Computed values

CCSD(T)//PBE0-D3(BJ) gives the gas-phase reaction SiCl4(NH2Me) → SiCl4 + MeNH2 (remark: not checked against measurements) a ΔH_diss(298 K) of the bond of 20.8 kJ/mol. PBE0-D3(BJ) gives the gas-phase reaction AlH2(OH) → AlH2 + OH (remark: not checked against measurements) a ΔH_diss(298 K) of the bond of 518.6 kJ/mol and a reaction entropy at a temperature of 298 K and a pressure of 1 bar of 144 J/(mol K). ωB97M(2)//PBE0-D3(BJ) gives the gas-phase reaction CoEt(CO)4 → CoEt(CO)3 + CO (remark: this method missed its lab check) a ΔH_diss(298 K) of the bond of 105.9 kJ/mol. r2SCAN-D4//PBE0-D3(BJ) predicts that the gas-phase reaction SnMe(OH)3 → SnMe(OH)2 + OH (remark: not checked against measurements) has a ΔH_diss(298 K) of the bond of 367.1 kJ/mol. r2SCAN-D4//PBE0-D3(BJ) gives the gas-phase reaction HfCp(NMe2)3 → HfCp(NMe2)2 + NMe2 (remark: not checked against measurements) a ΔH_diss(298 K) of the bond of 348.9 kJ/mol. CCSD(T)//PBE0-D3(BJ) predicts that the gas-phase reaction SiH3Et → SiH2Et + H has a ΔH_diss(298 K) of the bond of 386.9 kJ/mol. ωB97M(2)//PBE0-D3(BJ) predicts that the gas-phase reaction ZrEt4 → ZrEt3 + Et (remark: not checked against measurements) has a ΔH_diss(298 K) of the bond of 290.7 kJ/mol. PBE0-D3(BJ) gives the gas-phase reaction Te(OtBu)2 → Te(OtBu) + OtBu (remark: not checked against measurements) a ΔH_diss(298 K) of the bond of 229.8 kJ/mol and a reaction entropy at a temperature of 298 K and a pressure of 1 bar of 197 J/(mol K). PBE0-D3(BJ) predicts that the gas-phase reaction AlMe2(iPr) → AlMe2 + iPr (remark: not checked against measurements) has a ΔH_diss(298 K) of the bond of 281.0 kJ/mol and a reaction entropy at a temperature of 298 K and a pressure of 1 bar of 169 J/(mol K). ωB97M(2)//PBE0-D3(BJ) predicts that the gas-phase reaction Sn(iBu)Cl3 → SnCl3 + iBu has a ΔH_diss(298 K) of the bond of 289.6 kJ/mol. r2SCAN-D4//PBE0-D3(BJ) predicts that the gas-phase reaction Cu(dmamp) → Cu + dmamp (dmamp: 1-dimethylamino-2-methyl-2-propoxo) (remark: not checked against measurements) has a ΔH_diss(298 K) of the bond of 279.7 kJ/mol. PBE0-D3(BJ) predicts that the gas-phase reaction W(nPr)Cl5 → WCl5 + nPr (remark: spin-orbit coupling is treated only roughly) has a ΔH_diss(298 K) of the bond of 93.1 kJ/mol and a reaction entropy at a temperature of 298 K and a pressure of 1 bar of 204 J/(mol K).